Simulation summary

WMoS2Se2 [Cm], sheet, 1 layer
functional: DFT-LDA
remark: doubtful: it includes the strain energy of another functional's geometry
ΔEf: -0.82 eV per atom

Ca₄Mg₃PbGe₄ [P4̄3m, No. 215]
functional: r2SCAN meta-GGA
ΔEf: -0.49 eV per atom

Si₅Ge₃ [P1, No. 1]
functional: DFT (PBE)
ΔEf: 0.17 eV per atom

LaSi₂TaO₈ [I4̄m2, No. 119]
functional: DFT (PBE)
remark: doubtful: it includes the strain energy of another functional's geometry
ΔEf: -2.76 eV per atom

CdI2-type vanadium ditelluride
functional: r²SCAN+D3(BJ)
ΔEf: -0.42 eV per atom

NaTa2O6 [Fd-3m]
functional: r2SCAN meta-GGA
remark: doubtful: it includes the strain energy of another functional's geometry
ΔEf: -2.58 eV per atom

GeSi₃C₃Sn [P3m1, No. 156]
functional: PET-OMat-S (machine-learned potential)
ΔEf: 0.37 eV per atom

SnGe₃F₈ [C2, No. 5]
functional: SevenNet-0 (machine-learned potential)
ΔEf: -2.14 eV per atom

CuAlTi₂O₆ [R3, No. 146]
functional: MACE-MPA-0 (machine-learned potential)
ΔEf: -2.69 eV per atom

TiZrCN [P4mm, No. 99]
functional: DFT-LDA
remark: doubtful: it includes the strain energy of another functional's geometry
ΔEf: -1.64 eV per atom

TaNbW₂ [P2/m, No. 10]
functional: DFT (PBEsol)
ΔEf: -0.06 eV per atom

W3MoSe3S3Te2 [Pm]
functional: PBE+D3(BJ)
ΔEf: -0.57 eV per atom

SiC [Pm]
functional: r2SCAN meta-GGA
remark: doubtful: it includes the strain energy of another functional's geometry
ΔEf: 0.43 eV per atom
observed: SiC (phase not stated): formation enthalpy = -15 kcal/mol (298 K)

Al₃AsPSb [C222₁, No. 20]
functional: PET-OMat-S (machine-learned potential)
ΔEf: -0.38 eV per atom

GeSb₂Se₄ [R3m, No. 160]
functional: PET-OMat-S (machine-learned potential)
remark: doubtful: it includes the strain energy of another functional's geometry
ΔEf: -0.23 eV per atom

BaH2 [Pnma]
functional: MACE-MPA-0 (machine-learned potential)
ΔEf: -0.56 eV per atom
observed: formation enthalpy = -41 kcal/mol (orthorhombic)